Simulation summary

dissociative electron attachment to gas-phase SnHBr$_3$ yielding Br⁻ and SnHBr$_2$ | ωB97M-V//ωB97X-D3(BJ) (remark: not checked against measurements) | thermochemical reaction threshold ΔE(0 K) -0.15 eV
gas-phase dissociative electron attachment e⁻ + SiMe(OH)3 → SiMe(OH)2⁻ + OH | B2GP-PLYP-D3(BJ)//ωB97X-D3(BJ) (remark: not checked against measurements) | thermochemical reaction threshold ΔE(0 K) 4.79 eV
gas-phase dissociative electron attachment e⁻ + Rh(MeCp)(cod) → Rh(cod)⁻ + MeCp, cod: 1,5-cyclooctadiene | B2GP-PLYP-D3(BJ)//ωB97X-D3(BJ) (remark: not checked against measurements; a ground state's spin is unsure) | thermochemical reaction threshold ΔE(0 K) 4.01 eV
fragmentation of gaseous SiF(SH) into SiF and SH⁻ upon electron capture | PBE0-D3(BJ)//ωB97X-D3(BJ) (remark: not checked against measurements) | thermochemical reaction threshold ΔE(0 K) 1.53 eV
gas-phase electron–RhOF$_2$ collision process yielding the RhF$_2$⁺ fragment ion, a neutral O atom and 2 free electrons | CCSD(T)//ωB97X-D3(BJ) (remark: not checked against measurements; some of this molecule's thresholds have a large triples correction) | thermochemical reaction threshold ΔE(0 K) 14.09 eV
capture of a free electron by vapor-phase AsO(OH)$_2$ with dissociation to AsO(OH)⁻ + OH | r2SCAN-D4//ωB97X-D3(BJ) (remark: not checked against measurements) | thermochemical reaction threshold ΔE(0 K) 0.68 eV
gas-phase dissociative electron attachment e⁻ + PH2(NHMe) → PH(NHMe) + H⁻ | ωB97M-V//ωB97X-D3(BJ) (remark: not checked against measurements) | thermochemical reaction threshold ΔE(0 K) 2.44 eV
gas-phase electron-impact dissociative ionization HfCl$_4$(AsH$_3$) + e⁻ → AsH$_3$⁺ + HfCl$_4$ + 2e⁻ | PBE0-D3(BJ)//ωB97X-D3(BJ) (remark: not checked against measurements) | thermochemical reaction threshold ΔE(0 K) 10.02 eV
dissociative electron attachment to gas-phase NbF$_3$Cl$_2$ yielding F⁻ and NbF$_2$Cl$_2$ | ωB97M-V//ωB97X-D3(BJ) (remark: not checked against measurements) | thermochemical reaction threshold ΔE(0 K) 1.44 eV
gas-phase dissociative ionization e⁻ + SiMe3(NHMe) → SiMe2(NHMe)⁺ + CH3 + 2 e⁻ | CCSD(T)//ωB97X-D3(BJ) (remark: not checked against measurements) | thermochemical reaction threshold ΔE(0 K) 9.41 eV
gas-phase electron-impact dissociative ionization H$_3$PO$_4$ + e⁻ → OH⁺ + PO(OH)$_2$ + 2e⁻, parent molecule: phosphoric acid | ωB97M-V//ωB97X-D3(BJ) (remark: not checked against measurements) | thermochemical reaction threshold ΔE(0 K) 18.16 eV
the gas-phase ion-pair formation e⁻ + Ru(acac)2(CO)2 → Ru(acac)(CO)2⁺ + acac⁻ + e⁻, acac: acetylacetonato | r2SCAN-D4//ωB97X-D3(BJ) (remark: not checked against measurements) | thermochemical reaction threshold ΔE(0 K) 8.10 eV
fragmentation of gaseous CF$_3$OCH$_3$ into CF$_3$ and OCH$_3$⁻ upon electron capture, parent molecule: methyl trifluoromethyl ether | CCSD(T)//ωB97X-D3(BJ) (remark: not checked against measurements) | thermochemical reaction threshold ΔE(0 K) 2.97 eV
the gas-phase ion-pair formation e⁻ + AlCl3(SMe2) → AlCl3⁻ + Me2S⁺ + e⁻ | PBE0-D3(BJ)//ωB97X-D3(BJ) (remark: not checked against measurements) | thermochemical reaction threshold ΔE(0 K) 8.33 eV
electron-induced loss of a singly charged hydrogen cation from gas-phase TaHCl$_2$ leaving neutral TaCl$_2$ and 2 free electrons | B2GP-PLYP-D3(BJ)//ωB97X-D3(BJ) (remark: not checked against measurements; a ground state's spin is unsure) | thermochemical reaction threshold ΔE(0 K) 16.59 eV
the gas-phase dissociative ionization e⁻ + InMeI2 → InMeI + I⁺ + 2 e⁻ | ωB97M-V//ωB97X-D3(BJ) (remark: not checked against measurements) | thermochemical reaction threshold ΔE(0 K) 13.11 eV